Calculated properties

| Formula | Space group | System | Theory | Remark | Result | measured |
|---|---|---|---|---|---|---|
| monoclinic TaLa₂NaO₆ | P2₁/c | - | DFT (r2SCAN) | - | mean force-constant self-term for Na 79 N/m; mean force-constant self-term for La 183 N/m; mean force-constant self-term for Ta 488 N/m; mean force-constant self-term for O 173 N/m | - |
| monoclinic Al₂Mg₂BaN₄ | Cm | - | DFT (r2SCAN) | - | maximum phonon frequency 775 cm-1; highest Γ-point LO phonon wavenumber 775 cm-1; ⟨ω_ph⟩ 402 cm-1; Θ_D from the first moment of the phonon DOS 771 K; largest phonon DOS gap 0 cm-1; zero-point vibrational energy 74.7 meV/atom | - |
| tetragonal Ti₆CN₂ | P4₂/mnm | - | DFT (r2SCAN) | - | intraband plasma frequency Ω_p 3.4 eV; Fermi-surface rms of the electron group velocity 0.33 ×10⁶ m/s; D(E_F) including both spins 0.49 per eV per atom; λ_e-ph 0.32; transport electron-phonon coupling constant 0.34; energy below which phonons contribute 50% of the transport coupling constant λ_tr 31 meV | - |
| cubic molybdenum | Im3̄m | - | DFT (r2SCAN) | - | λ_e-ph 0.43; superconducting T_c 0.69 K; superconducting Tc from anisotropic theory 0.99 K; McMillan superconducting critical temperature 0.76 K; T_c^AD 0.78 K; superconducting pairing gap 0.10 meV | electron–phonon coupling constant = 0.41 (bcc), superconducting temperature = 0.915 K (bulk) |
| SrMnGe | P4/nmm | at 600 K | r²SCAN+rVV10 | - | lattice thermal conductivity (k_L) 3.1 W/(m·K); lattice thermal conductivity κ_pure of isotopically pure material 3.1 W/(m·K); lattice thermal conductivity κ_L for 100 nm grains 2.5 W/(m·K); lattice thermal diffusivity 1.8 mm²/s; C_V/V 1.73 MJ/(m³ K); anharmonic phonon linewidth as a percentage of phonon frequency (weighted by heat capacity) 1.8 | - |
| orthorhombic lanthanum ditelluride | Pma2 | - | r²SCAN+SOC | The undoped crystal's own electrons and holes change the coefficient by 10 μV/K or more up to 10²⁰ per cm³ at 300 K, up to 10²⁰ at 600 K and up to 10²⁰ at 900 K, and the second set's often at heavier doping and lower temperature too. Those values hang on the overlap, and on giving electrons and holes the same relaxation time. r2SCAN can close a real gap. HSE06 gives these bands no gap | number density of carriers of each sign without doping at 300 K 6.4e+19 cm^-3; number density of carriers of each sign without doping at 600 K 1.2e+20 cm^-3; number density of carriers of each sign without doping at 900 K 1.8e+20 cm^-3 | - |
| orthorhombic FeAsP | Pmn2₁ | - | DFT (r2SCAN) | - | largest longitudinal component of the piezoelectric stress tensor in any direction 0.22 C/m2; effective d_33 along the optimum direction 1.0 pC/N; maximum piezoelectric strain constant in shear 1.9 pC/N; magnitude of the hydrostatic piezoelectric coefficient d_h 0.7 pC/N; max. longitudinal piezo voltage constant g 3.0 mV m/N; maximum piezoelectric coupling k² for the thickness mode 0.1 % | - |
| Y2O2(O2) | C2/m | holes | r²SCAN+SOC | - | Seebeck coefficient (1e+18 cm⁻³ doping, 900 K) 851 μV/K; Seebeck coefficient (1e+19 cm⁻³ doping, 900 K) 653 μV/K; Seebeck coefficient (1e+20 cm⁻³ doping, 900 K) 455 μV/K; Seebeck coefficient (1e+21 cm⁻³ doping, 900 K) 259 μV/K | - |
| monoclinic Mn₃Ni₂O₈ | C2/m | temperature: 600 K | r²SCAN+U | - | lattice thermal conductivity (k_L) 12 W/(m·K); lattice thermal conductivity κ_pure of isotopically pure material 12 W/(m·K); lattice thermal conductivity κ_L for 100 nm grains 7.7 W/(m·K); lattice thermal diffusivity 3.2 mm²/s; C_V/V 3.78 MJ/(m³ K); anharmonic phonon linewidth as a percentage of phonon frequency (weighted by heat capacity) 1.8 | - |
| rhombohedral PdMgF₆ | R3̄ | positive charge carriers (holes) | HSE06+SOC | The holes are so heavy that they may hop rather than move in bands, which the calculation assumes | Seebeck coefficient (1e+18 cm⁻³ doping, 300 K) 779 μV/K; Seebeck coefficient (1e+19 cm⁻³ doping, 300 K) 580 μV/K; Seebeck coefficient (1e+20 cm⁻³ doping, 300 K) 383 μV/K; Seebeck coefficient (1e+21 cm⁻³ doping, 300 K) 190 μV/K | - |
| monoclinic W₄Gd₂O₁₅ | P2₁/c | - | DFT (r2SCAN) | - | energy above the convex hull 24 meV/atom; cohesion energy 6.64 eV/atom; ρ 6.24 g cm⁻³; formation energy per atom including spin-orbit coupling -2.701 eV/atom | - |
| orthorhombic copper silver sulfide | Pnma | - | DFT (r2SCAN) | - | high-frequency dielectric constant 10.5; ε_ion 5.44; refractive index 3.25; refractive index anisotropy (Δn) 0.501; sub-bandgap reflectance 0.280; clamped-ion polarisability 9.70 Å³ per formula unit | - |
| orthorhombic ordered ZrSe₀.₅S₁.₅ | Pmn2₁ | positive charge carriers (holes) | HSE06+SOC | - | maximum PF/τ at 300 K with a Seebeck coefficient of at least 100 μV/K in magnitude 10 ×10¹⁰ W/(m K² s) | - |
| PbSbF7 | P-1 | holes | HSE06+SOC | - | Seebeck coefficient (1e+18 cm⁻³ doping, 600 K) 765 μV/K; Seebeck coefficient (1e+19 cm⁻³ doping, 600 K) 567 μV/K; Seebeck coefficient (1e+20 cm⁻³ doping, 600 K) 370 μV/K; Seebeck coefficient (1e+21 cm⁻³ doping, 600 K) 182 μV/K | - |
| trigonal IrSnCaO₆ | P3̄1c | temperature: 300 K | DFT (r2SCAN) | - | median heat-carrier MFP 34 nm; median heat-carrier speed 2.5 km s⁻¹; median relaxation time of heat-carrying phonons 13 ps | - |
| BaZrTeO6 | P-31c | holes | HSE06+SOC | - | Seebeck coefficient (1e+18 cm⁻³ doping, 300 K) 673 μV/K; Seebeck coefficient (1e+19 cm⁻³ doping, 300 K) 476 μV/K; Seebeck coefficient (1e+20 cm⁻³ doping, 300 K) 286 μV/K; Seebeck coefficient (1e+21 cm⁻³ doping, 300 K) 117 μV/K | - |